{"compound": "polar orthorhombic (Pca21) ZrO2 with La on 12.5% of the cation sites and F on 6.25% of the anion sites", "system": "stress-free, one quasi-random Zr28La4O60F4 cell", "method": "r2SCAN+rVV10", "mass density [g/cm3]": 6.038, "effective polar-mode frequency [cm⁻¹]": 285}
{"compound": "monoclinic AlCu", "space_group": "C2/m, #12", "system": "randomly placed Cu atoms on Al sites, 6.0 defects per 100 lattice sites, i.e. 12% of the Al sublattice", "method": "PBEsol", "ρ [g/cm3]": 5.87, "relative volume difference from the pristine crystal with the same number of sites (uncertain by 0.5 percentage points or more) [%]": -1.4}
{"compound": "FE-phase HfO2 (Pca21) with [Al] = 12.5% of cation sites, compensating [V_O] = 3.12% of O sites and the dopants filling consecutive cation c-planes one by one", "system": "fully relaxed Hf28Al4O62 supercell", "method": "r2SCAN+rVV10", "mass density [g/cm3]": 9.691, "effective polar-mode frequency [cm⁻¹]": 298}
{"compound": "polar orthorhombic (Pca21) ZrO2 with Lu on 6.25% of the cation sites and compensating vacancies on 1.56% of the O sites", "system": "(001)-oriented film at -2% biaxial strain, single Zr30Lu2O63 special quasirandom structure", "method": "r2SCAN+rVV10", "mass density [g/cm3]": 6.393, "effective polar-mode frequency [cm⁻¹]": 316}
{"compound": "polar orthorhombic (Pca21) Hf0.5Zr0.5O2 with La on 3.12% of the cation sites and F on 1.56% of the anion sites", "system": "stress-free, one quasi-random Zr16Hf15LaO63F cell", "method": "r2SCAN+rVV10", "mass density [g/cm3]": 8.112, "effective polar-mode frequency [cm⁻¹]": 302}
{"compound": "polar orthorhombic (Pca21) ZrO2", "system": "(011) film at -1% biaxial strain", "method": "r2SCAN+rVV10", "mass density [g/cm3]": 6.104, "effective polar-mode frequency [cm⁻¹]": 314}
{"compound": "hexagonal Pd2Si (dipalladium silicide)", "space_group": "P-62m, #189", "system": "randomly placed Pd atoms on Si sites, 12.2 defects per 100 lattice sites, i.e. 37% of the Si sublattice", "method": "PBEsol", "remark": "the lattice partly rebuilt itself on relaxing; a cell changed shape, which a film might not allow", "ρ [g/cm3]": 10.4, "relative volume difference from the pristine crystal with the same number of sites (uncertain by 0.5 percentage points or more) [%]": 3.4}
{"compound": "a-HfO2", "system": "108-atom supercells, 5 samples", "method": "r2SCAN+rVV10", "remark": "a learned potential made the glass", "density [g/cm³]": 9.67}
{"compound": "polar orthorhombic (Pca21) HfO2 with Sm on 6.25% of the cation sites and compensating vacancies on 1.56% of the O sites", "system": "zero pressure, one Hf30Sm2O63 SQS", "method": "r2SCAN+rVV10", "mass density [g/cm3]": 10.286, "effective polar-mode frequency [cm⁻¹]": 301}
{"compound": "zinc- and titanium-codoped wurtzite AlN, with 16.7% and 16.7% of cation sites occupied, respectively", "system": "(0001)-oriented film at -2% biaxial strain, single Al32Zn8Ti8N48 special quasirandom structure", "method": "r2SCAN+rVV10", "mass density [g/cm3]": 3.973, "effective IR-active phonon frequency for E ⊥ c [cm⁻¹]": 637, "effective polar phonon frequency along c [cm⁻¹]": 575}
{"compound": "Hf0.5Zr0.5O2 with the monoclinic P21/c crystal structure", "system": "Hf16Zr16O64 SQS supercell, one configuration, matched to the polar phase's (111) plane at -2% biaxial strain, own lowest-energy orientation", "method": "r2SCAN+rVV10", "remark": "the monoclinic phase is strongly distorted", "mass density [g/cm3]": 8.032, "effective polar-mode frequency [cm⁻¹]": 320}
{"compound": "Y-doped tetragonal (P42/nmc) Hf0.5Zr0.5O2 with Y on 6.25% of cation sites and compensating vacancies on 1.56% of O sites", "system": "Hf15Zr15Y2O63 SQS supercell, one configuration, matched to the polar phase's (111) plane at +2% biaxial strain, own lowest-energy orientation", "method": "r2SCAN+rVV10", "remark": "the tetragonal cell is distorted, and is tetragonal only on average", "mass density [g/cm3]": 7.956, "effective polar-mode frequency [cm⁻¹]": 229}
{"compound": "AuAl", "space_group": "P21/m", "system": "randomly placed Al vacancies, 6.0 per 100 lattice sites, or 12% of the Al sites", "method": "PBEsol", "remark": "the perfect host distorts too; a cell changed shape, which a film might not allow", "ρ [g/cm3]": 11.2, "relative volume difference from the pristine crystal with the same number of sites (uncertain by 0.5 percentage points or more) [%]": -3.3}
{"compound": "monoclinic Hf0.5Zr0.5O2 (P21/c) alloyed with Al and Ta at 6.25% and 6.25% of the metal sites, respectively", "system": "zero pressure, one Hf14Zr14Al2Ta2O64 SQS", "method": "r2SCAN+rVV10", "mass density [g/cm3]": 7.921, "effective polar-mode frequency [cm⁻¹]": 345}
{"compound": "amorphous Ni55W45", "system": "without spin", "method": "RPBE on rescaled r2SCAN cells", "remark": "not checked against measurements; a learned potential made the glass", "mass density [g/cm3]": 14.12}
{"compound": "orthorhombic Pca2_1 ZrO2 with La and Ce on 12.5% and 6.25% of the cation sites and compensating V_O on 3.12% of the O sites", "system": "zero pressure, one Zr26La4Ce2O62 SQS", "method": "r2SCAN+rVV10", "remark": "the polar phase is strongly distorted", "mass density [g/cm3]": 6.119, "effective polar-mode frequency [cm⁻¹]": 266}